crystal  space group  case  method  remark  result
low quartz (silicon dioxide)  -  F-F pair (F_O–F_O), charge +1, spin 1/2, about C1 symmetry, nucleus: F with 1 Si at 1.59 Å, part of the defect, 2.68 Å from the atom with the most spin  DFT-HSE06  this charge is never the stable one; in a test radical the isotropic part was over 25% off the all-electron value  isotropic ¹⁹F hyperfine coupling constant 493 MHz; ¹⁹F axial hyperfine parameter (A∥ − a_iso)/2 171 MHz
BOC(CF3)(CHC(CF3)(O)) adsorbate on Ir(111)  -  -  rev-vdW-DF2  -  maximum C–F bond distance in the adsorbate 1.37 angstrom
Nb-substituted InGaZnO4 (R3m, 25% of the In sublattice, 3.1×10²¹ cm⁻³)  -  crystal with Ga and Zn in separate layers, periodic array of neutral dopants, at the undoped r2SCAN lattice, site symmetry 3m, no spin-orbit coupling  TASK on r²SCAN geometries  the same calculation in HSE06 missed its lab check; another form is close in energy, and other methods may prefer it; dopant states pin the Fermi level, so the carrier count is an estimate  ΔE_BM (pristine host, rigid-band model, equal electron density) 0.922 eV; electron effective mass from the plasma frequency (undoped host, rigid bands, same n) 0.402 m0; unscreened free-carrier plasma energy from rigid filling of the undoped host's conduction bands to the same electron concentration 1.62 eV
pristine (0001) face of the α polymorph of Al2O3  -  ordered monolayer of the phosphonic acid C8H19O3P (R-PO(OH)2 → RPO3H* + H*, R = octyl, H* on a surface anion), 5.11 molecules per nm², 1 per cell  rev-vdW-DF2  this kind of calculation missed its lab check; such changes were mostly too negative; protons moved, so the layer isn't quite the equation's product; includes a rearrangement of the surface  ΔWF upon coating (vacuum-level offset, band bending not included) -0.22 eV
BaMg2Sn2  P4/nmm  r2SCAN structure  r²SCAN + Boltzmann transport with a constant relaxation time  this method missed its lab check on Hall coefficients for a constant mean free path; a component's sign depends on the scattering that is assumed; may not be converged; so anisotropic that a polycrystal's value can lie far from the mean  initial slope dρ_H/dB of the ordinary Hall resistivity for B ∥ a at 295 K (negative if electron-like) 17.8 ×10⁻¹⁰ m³/C; ordinary weak-field Hall coefficient at 295 K with the field along the c axis (negative for electron-like carriers) -0.118 ×10⁻¹⁰ m³/C; directional mean of the ordinary Hall coefficient for ω_cτ ≪ 1 at 295 K (R_H < 0 for electrons) 11.8 ×10⁻¹⁰ m³/C
CuAl  C2/m  Co dopant on a Cu site, the 4i Cu site whose nearest neighbor is Al at 2.49 Å, cell with β = 125°  DFT-PBEsol  not checked against measurements  defect formation energy relative to the lowest-energy Co site at the Cu-rich limit where a native defect becomes spontaneous 0.04 eV; defect formation energy relative to the lowest-energy Co site at the Al-rich limit where a native defect becomes spontaneous 0.04 eV; formation energy relative to the most stable Co site, at the midpoint of the chemical potential range 0.04 eV
CH3CH2CH2 adsorbed on Al-terminated γ-TiAl(110)  -  -  rev-vdW-DF2  -  d(C_ads–Al_surf), shortest 2.01 angstrom; C–C bond length in the adsorbate 1.53 angstrom
Mo(110), with half a layer of O in threefold hollows (2×1)  -  F atom (bonded to Mo, and to Mo of the surface) of intact adsorbed MoF6, coverage 0.89 per nm²  PBEsol ΔSCF on r²SCAN+rVV10 geometries  not checked against measurements; partly dissociated, with a bond stretched by over 18%; at best metastable, as a reacted form is lower; a bond of the surface opens  ΔBE(F 1s) vs. F bonded to Mo in MoF6(g) (adsorbate-free surface work function Φ added) -3.21 eV
Mo(NH2)(HI)I on β-Mo2N(001) with both Mo and N atoms in the terminating layer  -  -  rev-vdW-DF2  some starts fell apart, so it may be short-lived  Bader net charge Q_ads -0.45 e; adsorbate-induced work function change, one adsorbate per 1.08 nm² -0.39 eV; harmonic ν_max of the adsorbate 3401 cm-1
h-zirconium ruthenium phosphide  P-62m  r2SCAN structure  PBEsol + Boltzmann transport with a constant mean free path  the same calculation in r2SCAN missed its lab check; a component's sign depends on the scattering that is assumed; so anisotropic that a polycrystal's value can lie far from the mean  initial slope dρ_H/dB of the ordinary Hall resistivity for B ∥ a at 295 K (negative if electron-like) 0.649 ×10⁻¹⁰ m³/C; ordinary weak-field Hall coefficient at 295 K with the field along the c axis (negative for electron-like carriers) 21.7 ×10⁻¹⁰ m³/C; directional mean of the ordinary Hall coefficient for ω_cτ ≪ 1 at 295 K (R_H < 0 for electrons) 7.68 ×10⁻¹⁰ m³/C
free pair of neutral iron and tungsten atoms  -  lowest electronic state found  scalar-relativistic r²SCAN  -  splitting between the two lowest-energy electron configurations found (R = 0.3 Å) 0.01 eV; splitting between the two lowest-energy electron configurations found (R = 0.4 Å) 0.22 eV; splitting between the two lowest-energy electron configurations found (R = 0.45 Å) 0.32 eV; splitting between the two lowest-energy electron configurations found (R = 0.5 Å) 0.35 eV; splitting between the two lowest-energy electron configurations found (R = 0.6 Å) 0.04 eV; splitting between the two lowest-energy electron configurations found (R = 0.7 Å) 0.38 eV
palladium silicide  P-62m  0.2 at.% excess Si  r²SCAN + transition-state theory with r²SCAN vibrations  this method missed its lab check on diffusion in compounds; the vibrations may not be converged with the k-points; the crystal distorts easily, so it may depend on the cell; may be far off, as the crystal is nearly unstable; a lower path may exist  lg D of Si parallel to c at 100 °C, mass-transport diffusivity rather than tracer diffusivity, D in cm² s⁻¹ -5.6; lg D of Si parallel to c at 300 °C, mass-transport diffusivity rather than tracer diffusivity, D in cm² s⁻¹ -5.6; lg D of Si parallel to c at 400 °C, mass-transport diffusivity rather than tracer diffusivity, D in cm² s⁻¹ -5.6; D_0 of Si for net transport (not tracer), ∥ c 3e-06 cm²/s
Al(dmap) adsorbed on Al-terminated θ-CuAl2(001)  -  dmap: 1-dimethylamino-2-propoxide  rev-vdW-DF2  this method missed its lab check  formation energy with Al(s), CH4(g), H2O(g), NH3(g) and H2(g) as reference species 2.37 eV
CaPd2P2  I4/mmm  -  LAK  not checked against measurements  resistivity–mean free path product for transport along a, constant-λ approximation 16.2 ×10⁻¹⁶ Ω m²; ρ₀λ product along c (constant mean free path approximation) 9.73 ×10⁻¹⁶ Ω m²; (ρ₀λ)_avg, average over transport directions, constant mean free path 13.3 ×10⁻¹⁶ Ω m²
F substituting for one Al atom at a depth of 2.4 Å in Al(111)  -  F relaxes off the site  BEEF-vdW on rescaled rev-vdW-DF2 geometries  the same calculation in rev-vdW-DF2 missed its lab check on pure metals; metastable, as the impurity lies lower away from the site  formation energy of substitutional F on the Al site relative to HF(g) − 1/2 H2(g) and Al(s) 0.16 eV; segregation energy E_seg with respect to the same type of site at a depth of 4.7 Å (negative if this site is favoured) -0.20 eV
Cl filling a single Rh vacancy 3.3 Å beneath the MnP-type RhSi(011) surface with Si termination  -  axes b < a < c, Cl relaxes off the site  r²SCAN+rVV10 on rescaled rev-vdW-DF2 geometries  the same calculation in rev-vdW-DF2 missed its lab check on pure metals; a whole plane shifted sideways, so it may depend on the slab's size  formation energy of substitutional Cl on the Rh site relative to HCl(g) − 1/2 H2(g) and Rh(s) 4.83 eV
interstitial H in amorphous In-Zn oxide (In:Zn = 2:1)  -  168-atom sample no. 8, Fermi level at the conduction band minimum, against ½H2  DD-PBE0  a learned potential made the glass; not checked against measurements  E_form at the most stable site (q = -1, hydride only for q = -1) 0.81 eV; most-stable-site formation energy (charge -1, OH plus two adjacent trapped electrons) 0.15 eV
gas-phase reaction AsH2(OMe) → AsH + MeOH  -  -  r²SCAN-D4//PBE0-D3(BJ)  not checked against measurements  enthalpy change of the reaction at 298 K 136.0 kJ mol⁻¹
(Co_WV_Se) pair in suspended monolayer 2H-WSe2  -  -  rev-vdW-DF2  not checked against measurements  formation energy when neutral (from hcp Co, bcc W and solid Se) 4.20 eV
vapor-phase ZnH(SiH3) splitting into neutral ZnH and SiH3 fragments  -  -  PBE0-D3(BJ)//ωB97X-D3(BJ)  not checked against measurements  bond strength (BDE, 0 K) 2.84 eV
Lu-doped rocksalt Al0.75Sc0.25N with 8.33% of the cation sites substituted  -  stress-free, one quasi-random Al32Sc12Lu4N48 cell  r²SCAN+rVV10  not checked against measurements  cell parameter a 4.240 angstrom
tungsten  Im-3m  Pd substituting for W at the unstable stacking fault for 1/2[1-11] slip on (110)  DFT-r2SCAN  not checked against measurements; the reference site may not be converged  segregation energy at the site closest to the fault plane (negative = bound) -1.169 eV; Δγ per 1% of sites (dilute random solution estimate) -64.7 mJ/m²
the reaction Ta(NH3)Cl3* → Ta(NH2)Cl3* + H* on N-terminated ε-TaN(10-11)  -  -  r²SCAN+rVV10//rev-vdW-DF2  this method puts whole depositions too far uphill  energy change of the surface reaction, each species adsorbed on its own -1.33 eV
layer-ordered wurtzite ZnO with Mg on 25% of cation sites, filling one basal plane after the next adjacent one  -  stress-free, Zn36Mg12O48 cell, uniform polarization reversal through the layered hexagonal structure  DFT (LDA)  -  P_s along c (ΔP/2) 84.9 μC cm⁻²
bare Mo(110) versus 4H-SiC(0001), with one H on each top Si atom  -  initial uptake of MoO2Cl2 after the inhibitor (dimethylamino)trimethylsilane (100 Pa; a full layer wherever it stays), precursor at 10 Pa  transition-state theory on r²SCAN+rVV10 (no better than guessing on published processes)  this method missed its lab check on sticking probabilities; first steps on ideal surfaces, not a film's selectivity; this approach missed its lab check on selectivity; uptake on Mo(110) may be too high  log10 of the uptake rate on Mo(110) over that on H-terminated SiC (250 °C) 13.3
interstitial O near the a-Al2O3/a-InGa3Zn2O8 interface  -  0.9 Å into the amorphous InGa3Zn2O8 from interface 2, bonded to 1 Al + 1 Ga + 1 O at charge +2, bonded to 1 Ga + 1 In + 1 Zn at charge -2  TASK  one site in one model; includes a wider rearrangement of the stack; the defect moves or rebonds away from this site; not converged with the cell's size; its depth differs with its charge; the same calculation in HSE06 missed its lab check  U_eff (q = 0) 0.50 eV; U_eff (q = -1) 0.02 eV
Ru at the Σ5 (210)[001] symmetric tilt grain boundary in fcc Rh  -  one solute atom per 0.81 nm²  DFT-PBEsol  only its sign in r2SCAN was checked against measurements  Rice-Wang change in cleavage work per impurity atom (negative when embrittling), impurity left in place on cleavage 0.25 eV
orthorhombic (oIII, Pca2_1) Hf0.5Zr0.5O2 with 3.12% of its oxygen sites left vacant without charge compensation  -  stress-free, one quasi-random Hf16Zr16O62 cell, single domain, axis 1 the long one and 3 along the polarization as counted from fluorite  r²SCAN+rVV10  not checked against measurements  C44 92 GPa; C55 95 GPa; C66 134 GPa
monoclinic hafnia  -  Hg dopant on a Hf site, net spin 0 μB at charge 0 and 1 μB at charge -1  DFT-HSE06  a lower electronic state was found; the host also self-traps holes; such energies were too low in their lab check  vertical valence-band-to-defect transition energy, initial charge 0 5.58 eV
Al(CH3)3Cl* → Al(CH3)2Cl* + CH3* on Ru(0001)  -  -  optB88-vdW//rev-vdW-DF2  this method puts whole depositions too far uphill; a bond is so stretched that an adsorbate may be little more than its pieces  energy change of the surface reaction, each species adsorbed on its own 0.12 eV
O vacancy with an extra NH near the interface between amorphous InGaZnO4 and its amorphous SiO2 overlayer (structural model 2)  -  1.7 Å into the amorphous SiO2 from interface 1  HISS  one site in one model; shallow levels aren't counted; the passivant doesn't stay bonded at the defect; includes a wider rearrangement of the stack  stable charge state at the a-InGaZnO4 VBM 3 e; defect charge state with the Fermi level at the conduction band edge of amorphous InGaZnO4 0.00 e
gaseous Ru(dmpd)2⁻  -  doublet, rearranged, anion of: bis(2,4-dimethylpentadienyl)ruthenium  ωB97X-D3(BJ)  the ion is at best metastable  minimum Ru-C distance 2.070 angstrom